Task: estimate the HISS result for substitutional C on an O site with added H near the amorphous HfO2/amorphous InGaZn4O7 interface (a-HfO2 side of interface 1, d = 0.2 Å) (remark: one site in one model; one charge is only metastable; the glass itself may hold the carrier; the passivant doesn't stay bonded at the defect; includes a wider rearrangement of the stack; the same calculation in HSE06 missed its lab check).
Answer: Fermi level above the amorphous InGaZn4O7 VBM at which charge states +5 and +4 have equal formation energy 4.33 eV, Fermi level above the amorphous InGaZn4O7 VBM at which charge states +5 and +1 have equal formation energy 3.59 eV and Fermi level above the amorphous InGaZn4O7 VBM at which charge states +3 and +2 have equal formation energy 3.95 eV